Simulation summary

- chalcopyrite CdGeP2 (space group I-42d): r²SCAN+rVV10 effective hole mass m<sub>h</sub>* along the direction of largest mass 0.46 m_0, VB1–VB2 splitting at the VBM 0.23 eV, closest approach in energy of the next band to the lowest conduction band in the vicinity of the CBM 0.21 eV, smallest separation ΔE<sub>min</sub> to the next band for near-edge hole states 0.16 eV, splitting between the spin-up and spin-down conduction band minima 0.00 eV, splitting between the spin-up and spin-down valence band maxima 0.00 eV